First-principles data

| compound | symmetry | system | functional | remark | result |
|---|---|---|---|---|---|
| amorphous SiO2 surface with 4.1 OH groups per nm² | - | band of the bend of CH bonded to two C and Hf (the 2nd highest in wavenumber of 6 such; one mode per cell) at the reacting site after the step O-H* + (O)2Hf(C5H5)(NMe2)* → (O)3Hf(C5H5)* + HNMe2 (earlier: HfCp(NMe2)3 binds at O-H and loses NMe2 as HNMe2, then the grafted group loses NMe2 as HNMe2 to another O-H), 1.5 nm² per periodic cell | DFT (PBEsol) | such values missed their lab check in r2SCAN+rVV10; one small patch, and a learned potential made the glass; the product may have lower forms | harmonic wavenumber 1227 cm-1 |
| polar orthorhombic HfO2 | Pca21 | Y–C defect pair (Y_Hf–C_O), charge 0, spin 1/2, on the O site with 4 Hf at a mean 2.18 Å, about C1 symmetry, nucleus: O with 3 Hf at 2.04 to 2.14 Å, 2.68 Å from the atom with the most spin | r2SCAN on HSE06 geometries | the electron may be partly the host's own; in a test radical the isotropic part was over 25% off the all-electron value | isotropic ¹⁷O hyperfine coupling a -14.6 MHz; axial ¹⁷O hyperfine coupling b (A∥ = a + 2b) -5.83 MHz |
| 4H-SiC | P63mc | vanadium (V, which isn't a vacancy) on Si's site next to a vacancy of Si, 4H polytype, charge -2, spin 1/2, on the hexagonal site of Si and the quasi-cubic site of Si, about C1 symmetry, nucleus: C with 4 Si at 1.88 to 1.91 Å, 2.93 Å from the atom with the most spin | DD-PBE0 on HSE06 geometries | the ground state is unsure | isotropic ¹³C hyperfine coupling a 11.7 MHz; axial ¹³C hyperfine coupling b (A∥ = a + 2b) 5.76 MHz; net spin on the atom (in its Voronoi cell) 0.048 electrons |
| hydroxylated monoclinic ZrO2(-111), with 4.5 bridging OH per nm² | - | surface Zr atom (bonded to 6 O, and to O of the adsorbate; 1.6 Å below the adsorbate-free surface's top heavy atom; one of 2 alike) beside intact adsorbed Si(OEt)4, coverage 0.75 per nm² | PBEsol ΔSCF on r2SCAN+rVV10 geometries | its lab check passed, but had no case like this; a bond of the surface opens; less sure for a transition metal in a compound | core-level Zr 3d5/2 binding-energy shift (relative to the substrate's own line) 0.10 eV |
| cubic Mo3Si | Pm-3n | Cr3Si-type phase, under pure shear stress on (011) along [100] | r2SCAN meta-GGA | - | volume change (at 1.4% shear strain) 0.0 %; volume change (at 3.5% shear strain) 0.0 %; volume change (at 7% shear strain) 0.2 %; volume change (at 10.5% shear strain) 0.4 %; volume change (at 14% shear strain) 0.7 %; volume change (at 17.5% shear strain) 1.2 % |
| hexagonal La2O3, clean (0001) surface | - | etch step *La + *OH + HBr(g) → *La-Br + H2O(g) (HBr turning OH into H2O; once the site has reacted with 1 HBr), A_cell = 1.20 nm² | r2SCAN+rVV10 | - | highest occupied level of the slab (before the step, relative to vacuum) -6.19 eV; lowest unoccupied level of the slab (before the step, relative to vacuum) -1.93 eV; highest occupied level of the slab (after the step, with any gaseous product gone, relative to vacuum) -6.49 eV; lowest unoccupied level of the slab (after the step, with any gaseous product gone, relative to vacuum) -2.42 eV |
| N_O with added H near the a-HfO2/a-InGa3Zn2O8 interface | - | depth in a-InGa3Zn2O8 = 0.6 Å, relative to interface 1 | r2SCAN meta-GGA | one site in one model; one charge is only metastable; the glass itself may hold the carrier; the passivant doesn't stay bonded at the defect; includes a wider rearrangement of the stack; the same calculation in HSE06 missed its lab check | transition level above valence band of amorphous InGa3Zn2O8 (+4/+3) 1.74 eV; transition level above valence band of amorphous InGa3Zn2O8 (+2/+1) 1.86 eV |
| orthorhombic Si2CN4 | Aea2 | Sb atom occupying a C lattice site, at chemical potentials of 0 eV (Sb) and 0 eV (C) with respect to the elemental reference phases | r2SCAN with HSE06 band edges | the host itself is unstable; the chemical potentials are unsure; not converged with the cell's size; not checked against measurements | formation energy with Fermi level at valence band top (charge +1) 3.27 eV; formation energy with Fermi level at valence band top (charge -1) 5.88 eV; formation energy with Fermi level at valence band top (charge -2) 10.84 eV; formation energy with Fermi level in mid gap 3.00 eV |
| H/Si(110) (H-capped everywhere but the reacting site) | - | band of the Ge-Si stretch of SiH2 bonded to Cl and Ge (one mode per cell) at the reacting site after the step SiH2Cl2(g) → SiH2Cl* + Cl* (at two bonded surface atoms (bare Ge and bare Ge)), 1.3 nm² per periodic cell | r2SCAN+rVV10 | the product may have lower forms | mean length of the stretching bonds 2.393 Å; Cartesian force constant between the bond's two atoms (along the bond) 8.0 eV/Å² |
| amorphous In-Ga-Zn oxide (In:Ga:Zn = 1:1:2) | - | O atom (bonded to 2 Ga and 1 Zn; 3.18 Å from the defect) at an O vacancy (charge +2; the missing O was bonded to 4 Zn; nearest metals Zn at 2.2 Å, Zn at 2.5 Å, Zn at 2.6 Å, Ga at 3.3 Å and Ga at 3.6 Å) | r2SCAN meta-GGA | such values missed their lab check; a learned potential made the glass | quadrupole coupling C_Q of ¹⁷O 5.38 MHz; field-gradient asymmetry η 0.65 |
| sphalerite-type ZnO with Se on 2.08% of the anion positions | - | Zn48O47Se supercell, cell shape and volume relaxed to zero stress | r2SCAN+rVV10 | - | volume per cation site 23.70 Å³ |
| monoclinic Ga2O3 | - | Mg–Cl defect pair (Mg_Ga–Cl_O), global-minimum configuration found for each charge state | HSE06 hybrid DFT | the supercell may bias an open shell's anisotropy; not checked against measurements | transition level above the valence band top at a hydrostatic volume change of -1.5% (+1/0) 0.467 eV; transition level above the valence band top at a hydrostatic volume change of +1.5% (+1/0) 0.517 eV; transition level above the valence band top at -2% biaxial strain in the (001) plane (+1/0) 0.466 eV; transition level above the valence band top at +2% biaxial strain in the (001) plane (+1/0) 0.411 eV; transition level above the valence band top at -1% strain under uniaxial stress along [100] (+1/0) 0.495 eV; transition level above the valence band top at +1% strain under uniaxial stress along [100] (+1/0) 0.486 eV |
| cubic Mo | Im-3m | brittle cleavage along a (100) sheet of W solutes occupying Mo lattice sites, W coverage 2.52 atoms nm⁻² or 1 per 4 primitive 1×1 cells, no net cell charge, cleavage through a 1.58 Å interlayer gap, W on the relaxed free surface after separation | r2SCAN meta-GGA | r2SCAN probably overstates the clean faces' magnetism | work function (of the face with W) 4.07 eV |
| TiN(111) with a full layer of O on the sites of the next N layer and H on one O in three | - | band of the Mo-O stretch of O bonded to Mo and three Ti (mixed with the symmetric Ti-O stretch of O bonded to Mo and three Ti; one mode per cell) at the reacting site after the step O-H* + MoO2Cl2 → O-MoO2Cl* + HCl, 0.9 nm² per periodic cell | r2SCAN+rVV10 | not checked against measurements; an idealized termination; the product may have lower forms | infrared intensity (per cell, field normal to the surface) 0.1 km/mol |
| surface reaction (CH3)3CNH2_ads → CH3C(CH2)(CH3)NH2_ads + H_ads on single-crystal Co(0001) | - | - | harmonic transition-state theory on rev-vdW-DF2 | this method missed its lab check on barriers | log10 of the forward rate constant in s⁻¹ (200 °C) 5.0; log10 of the forward rate constant in s⁻¹ (300 °C) 6.2; log10 of the forward rate constant in s⁻¹ (400 °C) 7.2; log10 of the backward rate constant in s⁻¹ (300 °C, per site at unit coverages) 6.9; log10 of the reaction probability per collision from the gas (300 °C) -1.5 |
| zinc-blende GaP | F-43m | Mg on Ga's site next to interstitial H, charge -1, spin 1/2, about Cs symmetry, nucleus: Ga with 4 P at 2.32 to 2.37 Å, 7.76 Å from the atom with the most spin | r2SCAN on HSE06 geometries | this charge is never the stable one; the isotropic part lacks core polarization; in a test radical the isotropic part was over 25% off the all-electron value | isotropic ⁶⁹Ga hyperfine coupling a 138 MHz; axial ⁶⁹Ga hyperfine coupling b (A∥ = a + 2b) 4.25 MHz |
| bixbyite Y2O3 | - | Hf–F defect pair (Hf_Y–F_O), charge -2, spin 1, on the Y site with 6 O at a mean 2.28 Å, about C1 symmetry, nucleus: Y with 6 O at 2.28 to 2.35 Å, 3.75 Å from the atom with the most spin | HSE06 hybrid DFT | hardly checked against measurements for such a metal; the orbital term is left out, and may be large; the isotropic part lacks core polarization | isotropic ⁸⁹Y hyperfine coupling a -20.6 MHz; axial ⁸⁹Y hyperfine coupling b (A∥ = a + 2b) -1.05 MHz |
| rutile TiO2 | - | Pd atom occupying a Ti lattice site, net magnetization 1 μB (q = -1), 2 μB (q = -2) | DD-r2SCAN + one-dimensional multiphonon theory with HSE06 coupling | depends on the cell's size; from an extrapolated curve; other routes probably dominate; such values missed their lab check badly, and real capture can be far faster | direct multiphonon capture cross-section at 300 K (electron capture at charge -1) 4e-18 cm² |
| monoclinic InGaZnO4 | P2/m | vacancy–Al defect pair (V_Ga–Al_Ga), ordered cation arrangement, net magnetization 0 μB (q = -1), 1 μB (q = -2), local-minimum rather than ground-state structure for q = -1 | HISS | one charge is never the lowest (negative U); a lower electronic state was found; such values missed their lab check | relaxation energy (charge -1, from the geometry of charge -2) 2.63 eV |
| Cl-terminated Si0.5Ge0.5(100)-(2×1) with one Cl per dimer atom | - | etch step H(g) → H (on the site's neighbour Si), with none of the surface's bonds parted (the first reaction of H• near the Si-Si back bond of (*Si)2SiCl2; once the site has reacted with 1 Cl2), near the site: one Si that starts bonded to Si at 2.33, Si at 2.35, Si at 2.35 and Ge at 2.41 Å, 1.22 nm² cell | HSE06-D3(BJ)//r2SCAN+rVV10 | this method missed its lab check on barriers; another bond may react more easily; includes the strain of a crowded layer; one random arrangement of the alloy; semilocal DFT tends to lower or remove radicals' barriers; the saddle may be that of another motion | activation barrier (from the adsorbed state) 0.14 eV; transition-state energy (relative to the separated reactants) 0.11 eV; reverse barrier 0.78 eV; overall barrier (largest rise from any state to a later one) 0.14 eV |
| grain-boundary Mo in bcc W, S3 (112)[1-10] symmetric tilt boundary | - | solute on the roomiest W site, 0.74 nm² of boundary per solute atom | r2SCAN meta-GGA | this method missed its lab check | segregation energy from a substitutional site in bulk W (negative if bound) 0.00 eV |
| bare CoO(100) | - | reaction Co* + 2 HCl(g) + pyridine(g) → Co vacancy holding 2 H + CoCl2(py)(g) (py = pyridine) at a top Co atom (originally bonded to 5 O), 1.42 nm² cell | r2SCAN+rVV10 | not checked against measurements; a structure isn't fully relaxed | overall reaction energy per atom removed -1.33 eV |
| GaN(10-10) with each surface Ga terminated by one F and each surface N by one H | - | etch step *GaF + *NH + HF(g) + HF(g) → *GaF-F + *NH-H + HF(g) (HF splitting its H-F bond over GaF and NH, with a second HF as the proton's relay), A_cell = 0.99 nm² | r2SCAN+rVV10 | the saddle covers only a later part of the step; charges from the smooth valence density | Bader charge of the reacting Ga atom at the transition state 1.83 e; Bader charge of the reacting N atom at the transition state -1.55 e |
| CH3CH2I* → CH2CH2I* + H* step on the (0001) facet of Ru precovered with 1.3 hfac per nm² | - | 1.59 nm² cell, hfac: hexafluoroacetylacetonate | optB88-vdW//rev-vdW-DF2 | the same calculation in rev-vdW-DF2 missed its lab check on clean surfaces' barriers; any barrier to entering the layer is left out; a reactant or product has no intact minimum; further bonds break past the saddle | energy of the transition state relative to the gas-phase reactant -1.50 eV |
| amorphous In-Ga-Zn oxide (In:Ga:Zn = 1:4:1) | - | O atom (bonded to 2 Ga and 1 Zn; 3.29 Å from the defect) at interstitial H (charge -1; as H on metal; nearest metals Ga at 1.6 Å, Zn at 1.8 Å, Ga at 2.8 Å, Ga at 2.9 Å and Ga at 3.0 Å) | r2SCAN meta-GGA | not checked against measurements; a learned potential made the glass; usually not the lowest form at this charge; without the cell's charged background, about 0.2 eV higher per unit of positive charge; with the core hole its sign may differ | initial-state O 1s binding-energy shift (relative to its element's mean in the defect-free film) -0.97 eV; initial-state O 1s binding-energy shift (relative to the same atom without the defect) -0.43 eV |
| amorphous indium gallium oxide with an atomic In:Ga ratio of 1:5 | - | Ga atom (bonded to 4 O; 3.37 Å from the defect) at an O vacancy (charge +2; the missing O was bonded to 3 Ga; nearest metals Ga at 2.2 Å, Ga at 2.3 Å, Ga at 2.3 Å, Ga at 3.4 Å and In at 3.4 Å) | HSE06 on r2SCAN geometries | such values missed their lab check; a learned potential made the glass | quadrupole coupling C_Q of ⁷¹Ga -11.8 MHz |
| 2-atom Nb nanocluster on the hydroxylated α-Al2O3(0001) surface carrying 15.3 bridging OH per nm² | - | without surface reaction | rev-vdW-DF2 | the same calculation in r2SCAN+rVV10 missed its lab check; may include a change of the surface itself; rests on an intact structure that is metastable against reacting with the surface | energy of the heaped or upright form less the flat-lying form 0.54 eV |
| w-AlN | - | Zr–Ti defect pair (Zr_Al–Ti_Al), global-minimum configuration found for each charge state | DD-r2SCAN | not checked against measurements | lowest principal value of the elastic dipole (positive if it expands the crystal) (charge 0) 6.4 eV; middle principal value of the elastic dipole (positive if it expands the crystal) (charge 0) 26.1 eV; highest principal value of the elastic dipole (positive if it expands the crystal) (charge 0) 26.1 eV |
| Ni(CH2CHCH2)Cp adsorbed on Al-terminated NiAl(100) | - | - | detailed balance with unit sticking on optB88-vdW//rev-vdW-DF2 | the same calculation in rev-vdW-DF2 missed its lab check on binding energies | log10 of the desorption rate constant in s⁻¹ (200 °C) -22.4; log10 of the desorption rate constant in s⁻¹ (300 °C) -15.2; log10 of the desorption rate constant in s⁻¹ (400 °C) -10.2 |
| Mg/W co-doped orthorhombic Pbcn HfO2 with 6.25% Mg and 6.25% W on the cation sites | - | cell and ions relaxed to zero stress, single Hf28Mg2W2O64 SQS cell | r2SCAN+rVV10 | not checked against measurements | energy relative to the polar Pca21 phase 36.6 meV per formula unit |
| scission of surface-bound Ru(CH3)Cl(CO)3 into surface-bound RuCl(CO)3 and CH3 on the Al/Ru termination of RuAl(110) | - | - | r2SCAN+rVV10//rev-vdW-DF2 | this method puts whole depositions too far uphill; the slab's lower magnetic state isn't used | reaction energy (each species adsorbed separately) -0.16 eV |
| molecular O2 at an interstitial site in a-Ga-Zn-O (Ga:Zn atomic ratio 5:1) | - | Fermi level at the CBM, referenced to gas-phase O2 | DD-PBE0 | a learned potential made the glass; not checked against measurements, and a related check on crystals missed; without dispersion | standard deviation over sites beside voids of the formation energy (charge 0) 0.25 eV; standard deviation over sites beside voids of the formation energy (charge -1) 0.37 eV; standard deviation over sites beside voids of the formation energy (charge -2) 0.32 eV |